Simulation summary

| Compound | Case | Theory | min. W-W bond distance [angstrom] | max. W-W bond distance [angstrom] | Minimum substrate–adsorbate bond length d(W–C) [angstrom] | d_max(W–C) to the adsorbate [angstrom] |
|---|---|---|---|---|---|---|
| clean W(110) | surface W atom (bonded to 10 W, and to 3 C of the adsorbate; 0.1 Å above the adsorbate-free surface's top heavy atom) beside intact adsorbed aniline, θ = 0.88 nm⁻² | r²SCAN+rVV10 | 2.73 | 3.18 | 2.19 | 2.51 |